DFT results

## Y2Pt3Si (P2_1, monoclinic)
r²SCAN results
crystal density: 11.37 g/cm3
energy above the convex hull of competing phases: 37 meV/atom
cohesive energy Ec: 6.26 eV per atom
density of states at the Fermi energy: 0.26 per eV per atom

## HfZr3Re6Zn2 (P3m1)
r²SCAN results
crystal density: 13.89 g/cm3
energy above the convex hull of competing phases: 16 meV/atom
cohesive energy Ec: 6.36 eV per atom
density of states at the Fermi energy: 0.46 per eV per atom

## Zn2WO5 (C2)
r²SCAN results
crystal density: 7.25 g/cm3
energy above the convex hull of competing phases: 37 meV/atom
cohesive energy Ec: 5.12 eV per atom

## Y2FeC (C2/m, monoclinic)
r²SCAN results
crystal density: 4.98 g/cm3
energy above the convex hull of competing phases: 244 meV/atom
cohesive energy Ec: 5.20 eV per atom
density of states at the Fermi energy: 0.22 per eV per atom

## InThMo2N5 (P-1)
r²SCAN results
crystal density: 8.63 g/cm3
energy above the convex hull of competing phases: 142 meV/atom
cohesive energy Ec: 5.56 eV per atom
density of states at the Fermi energy: 0.05 per eV per atom

## Cr9Te (P4/mmm, tetragonal)
r²SCAN+rVV10 results
crystal density: 6.65 g/cm3
energy above the convex hull of competing phases: 241 meV/atom
cohesive energy Ec: 3.46 eV per atom
density of states at the Fermi energy: 0.30 per eV per atom

## HfO(CO3) (P-1, triclinic)
r²SCAN+rVV10 results
crystal density: 6.07 g/cm3
energy above the convex hull of competing phases: 60 meV/atom
cohesive energy Ec: 6.86 eV per atom

## InCr2BS6 (P-1, triclinic)
r²SCAN+rVV10 results
crystal density: 3.70 g/cm3
energy above the convex hull of competing phases: 59 meV/atom
cohesive energy Ec: 4.27 eV per atom

## Mn2Sc2S5 (C2/m, monoclinic)
r²SCAN+rVV10 results
crystal density: 3.20 g/cm3
energy above the convex hull of competing phases: 47 meV/atom
cohesive energy Ec: 5.10 eV per atom

## YAl3O6 (C2/c, monoclinic)
r²SCAN results
crystal density: 4.14 g/cm3
energy above the convex hull of competing phases: 42 meV/atom
cohesive energy Ec: 6.64 eV per atom

## Cu2FeF6 (P21/c)
r²SCAN+U results
crystal density: 4.72 g/cm3
energy above the convex hull of competing phases: 25 meV/atom

## Rh2SiSe5 (P2/m)
r²SCAN+rVV10 results
crystal density: 6.26 g/cm3
energy above the convex hull of competing phases: -30 meV/atom
cohesive energy Ec: 4.32 eV per atom

## tetragonal ZrO2, spin-restricted
r²SCAN+rVV10 results
crystal density: 6.09 g/cm3
cohesive energy Ec: 7.67 eV per atom
lab value: ZrO2 (monoclinic, P21/c): cohesive energy 7.562 eV per atom (0 K); ZrO2 (tetragonal, P42/nmc): density 6.1 g/cm³ (high-temperature form)

## SiTeO5 (Fddd)
r²SCAN+rVV10 results
crystal density: 3.28 g/cm3
energy above the convex hull of competing phases: 107 meV/atom
cohesive energy Ec: 4.86 eV per atom

## Ni12Ga7GeAs4 (P-6m2, hexagonal)
r²SCAN results
crystal density: 7.76 g/cm3
energy above the convex hull of competing phases: 41 meV/atom
cohesive energy Ec: 4.12 eV per atom
density of states at the Fermi energy: 0.33 per eV per atom

## SrCu4O3 (Pmmm, orthorhombic)
r²SCAN results
crystal density: 6.40 g/cm3
energy above the convex hull of competing phases: 91 meV/atom
cohesive energy Ec: 4.31 eV per atom
density of states at the Fermi energy: 0.19 per eV per atom

## SnO2(N2O4) (P2_1, monoclinic)
r²SCAN+rVV10 results
crystal density: 3.53 g/cm3
energy above the convex hull of competing phases: 58 meV/atom
cohesive energy Ec: 4.10 eV per atom

## Ga2TaSe5 (P1, triclinic)
r²SCAN+rVV10 results
crystal density: 6.15 g/cm3
energy above the convex hull of competing phases: 61 meV/atom
cohesive energy Ec: 4.21 eV per atom
density of states at the Fermi energy: 0.25 per eV per atom

## Ag2HfO3 (P31m, trigonal)
r²SCAN results
crystal density: 8.06 g/cm3
energy above the convex hull of competing phases: 53 meV/atom
cohesive energy Ec: 5.36 eV per atom

## Al2SnO5 (Pnnm, orthorhombic)
r²SCAN+rVV10 results
crystal density: 4.27 g/cm3
energy above the convex hull of competing phases: 111 meV/atom
cohesive energy Ec: 5.88 eV per atom

## Mg3O2(SeO3) (R-3m, rhombohedral)
r²SCAN+rVV10 results
crystal density: 3.12 g/cm3
energy above the convex hull of competing phases: 339 meV/atom
cohesive energy Ec: 4.51 eV per atom

## Y2Co2Pd (I4/mmm)
GGA-PBEsol results
crystal density: 7.25 g/cm3
energy above the convex hull of competing phases: 271 meV/atom
density of states at the Fermi energy: 0.84 per eV per atom

## LaMg2MnGaP4 (P21/c)
r²SCAN+rVV10 results
crystal density: 3.51 g/cm3
cohesive energy Ec: 3.98 eV per atom

## Zr5Al3C2 (Pmmn, orthorhombic)
r²SCAN results
crystal density: 5.39 g/cm3
energy above the convex hull of competing phases: 40 meV/atom
cohesive energy Ec: 6.15 eV per atom
density of states at the Fermi energy: 0.33 per eV per atom

## LiCuMn3Se4 (P3m1, trigonal)
r²SCAN results
crystal density: 4.68 g/cm3
energy above the convex hull of competing phases: 26 meV/atom
cohesive energy Ec: 3.67 eV per atom

## Zr2Sb2O7 (C2/c)
r²SCAN results
crystal density: 6.04 g/cm3
energy above the convex hull of competing phases: 103 meV/atom
cohesive energy Ec: 5.88 eV per atom

## AcAs (Pm-3m)
r²SCAN+rVV10 results
crystal density: 8.77 g/cm3
energy above the convex hull of competing phases: 366 meV/atom
cohesive energy Ec: 4.86 eV per atom
density of states at the Fermi energy: 0.17 per eV per atom

## AgCuS (Cmcm, orthorhombic)
r²SCAN+rVV10 results
crystal density: 6.35 g/cm3
cohesive energy Ec: 3.62 eV per atom
lab value: density 6.26 g/cm³ (stromeyerite)

## Zn2Sc2S5 (C2/m, monoclinic)
r²SCAN+rVV10 results
crystal density: 3.46 g/cm3
energy above the convex hull of competing phases: 58 meV/atom
cohesive energy Ec: 4.62 eV per atom

## BaCaSi (P-62m, hexagonal)
r²SCAN+rVV10 results
crystal density: 3.48 g/cm3
cohesive energy Ec: 3.58 eV per atom
density of states at the Fermi energy: 0.014 per eV per atom

## Ag3Ge2 (Pmma)
r²SCAN results
crystal density: 7.89 g/cm3
energy above the convex hull of competing phases: 85 meV/atom
cohesive energy Ec: 3.19 eV per atom
density of states at the Fermi energy: 0.26 per eV per atom

## Sr5CoP4 (P-1, triclinic)
r²SCAN results
crystal density: 3.45 g/cm3
energy above the convex hull of competing phases: 65 meV/atom
cohesive energy Ec: 3.82 eV per atom
density of states at the Fermi energy: 0.12 per eV per atom